* Sc2PBi (R3m): PET-OMAD-S (machine-learned potential) (remark: without LO-TO splitting) top optical phonon 341 cm-1
* hexagonal Bi₂RuSc₆ (P6̄2m, no. 189), neutral H interstitial defect, 27-atom simulation cell, with respect to the elemental phases: r2SCAN+SOC (remark: doubtful: it includes the strain energy of another functional's geometry) defect formation energy -0.87 eV
* triclinic AsNbO₄ (P1̄, no. 2): rVV10 lowest optical phonon at the zone centre (negative if imaginary) 121.5 cm⁻¹
* tetragonal In₄Cu (001) surface (P4/nbm, no. 125), 5.8 Å thick: r2SCAN meta-GGA (remark: doubtful) work function 4.07 eV
* B2 AlPd (Pm3̄m, no. 221), Sn substitutional on Pd, with 6.25% tin: r2SCAN meta-GGA lattice constant a 3.075 Å, mean distance from the doped site to its 8 nearest neighbours 2.807 Å, change in volume per atom 2.263 %
* tetragonal AlAg₂BO₄ (100) surface (I4̄, no. 82), 12.0 Å thick: DFT (PBEsol) surface energy 1.41 J/m2
* monoclinic TiHf₂S₄Se₂ (C2/m, no. 12), 2D sheet, 2-layer-thick film: rev-vdW-DF2 ionization energy 5.88 eV
* tetragonal Sn₂PdRuTa₂ (I4̄2d, no. 122): HSE06 hybrid DFT volume 19.5 Å³/atom
* Ca2Mg3Y (P4/mmm), Zn substituting for Mg (14-fold site), 1 in 12: GAM density of states within about 0.4 eV of the Fermi level 0.894 states/eV per atom
* Sr2SnO4 (P42/ncm), Na substituting for Sn, 1 in 4: r2SCAN+D3(BJ)-ATM net spin moment of the cell 3 μB, largest spin moment on one atom 0.768 μB
* cubic K₂GeF₆ (111) surface, 14.2 Å thick: r2SCAN meta-GGA calculated smallest direct gap 7.448 eV
* rhombohedral Sn₂Ge₃Se₂Te₃ (R3m, no. 160), neutral Ge vacancy (site 3 of 3), cell size N_atoms = 40: HSE06 hybrid DFT calculated widest gap near the Fermi level 0.455 eV, calculated gap between filled and empty levels 0.000 eV
* BSi2As (I-42d), (110) surface, 5.4 Å film: TASK work function 4.50 eV
* hexagonal CaC₁₂ (P6/mmm, no. 191), 2D sheet, 2-layer-thick film: r2SCAN meta-GGA density of states within about 0.2 eV of the Fermi level 0.185 states/eV per atom
* cubic Al₂Fe (Fd3̄m, no. 227), neutral Fe vacancy, cell size N_atoms = 24: SCAN+rVV10 density of states within about 0.4 eV of the Fermi level 0.445 states/eV per atom, spin polarisation near the Fermi level -39.26 %, net spin moment of the cell 8.941 μB, largest spin moment on one atom 2.149 μB
* cubic CoU (I2₁3, no. 199), Pt substitutional on Co, 1 of 16 replaced: BEEF-vdW substitution energy -0.37 eV
* orthorhombic Zn₂CuAu (Pmmn, no. 59), Co substitutional on Cu, 1 of 8 replaced: vdW-DF-C09 (remark: doubtful: it includes the strain energy of another functional's geometry) substitution energy 0.46 eV
* orthorhombic Y₂Ba₂TeSe₃H₂ (Fmmm, no. 69): PET-OMAD-S (machine-learned potential) transverse speed of sound in a polycrystal 2.491 km/s, elastic Debye temperature 274.0 K
* monoclinic SnHf₄Se₉Te (Cm, no. 8), 2D sheet, 1 layer thick: MACE-MPA-0 (machine-learned potential) (remark: doubtful: it includes the strain energy of another functional's geometry) energy of formation -1.08 eV/atom
* tetragonal MoTiN (110) surface (I4₁md, no. 109), 5.9 Å thick: DFT-LDA (remark: doubtful: it includes the strain energy of another functional's geometry) surface energy 3.04 J/m2
* tetragonal Co₂YSi₂ (100) surface (I4/mmm, no. 139), 5.7 Å thick: r2SCAN meta-GGA surface energy 2.35 J/m2
* cubic Ni₂LiSi (Fm3̄m, no. 225): DFT (PBEsol) volume 10.3 Å³/atom
* In3Bi3S8 (R-3m): DFT-LDA density of states within about 0.4 eV of the Fermi level 0.229 states/eV per atom
* tetragonal PdCa₂H₄ (I4/mmm, no. 139), Rh substitutional on Pd, 1 of 5 replaced: LC-ωPBE (remark: doubtful: the run may have ended in a false, metastable or unconverged electronic or spin state) calculated gap between filled and empty levels 0.000 eV, net spin moment of the cell 0.500 μB, largest spin moment on one atom 0.385 μB
* orthorhombic Tl₂CaO₄ (Cmcm, no. 63): HSE06 hybrid DFT calculated widest gap near the Fermi level 1.070 eV, calculated gap between filled and empty levels 1.070 eV
* monoclinic CrTa₂S₅Se (Cm, no. 8), 2D sheet, 2-layer-thick film: rVV10 (remark: doubtful) work function 5.91 eV
* cubic AlMoV₆ (Pm3̄, no. 200), neutral Al vacancy, 32-atom simulation cell, with respect to the elemental phases: r2SCAN meta-GGA defect formation energy 4.42 eV
* tetragonal RuLaBa₂S₂O₄ (I4/mmm, no. 139): PBEsol+DMFT (remark: not the ground state) largest lasting moment of a d shell in the paramagnet 2.350 μB, largest instantaneous moment of a d shell 2.680 μB
* KNaEuNbO5 (P4/nmm), (100) surface, 8.5 Å film: HSEsol electron affinity 1.82 eV
* orthorhombic CrOCl (Pmmn, no. 59), 2D sheet, 2-layer-thick film: HSE06 hybrid DFT electron affinity 4.36 eV
* hexagonal Ru₂B₃ (P6₃/mmc, no. 194), Ta substitutional on Ru, 1 of 16 replaced: HSE06 hybrid DFT substitution energy 0.68 eV
* orthorhombic Ni₃Co₅ (Cmmm, no. 65): r2SCAN meta-GGA (remark: doubtful) density of states within about 0.4 eV of the Fermi level 0.893 states/eV per atom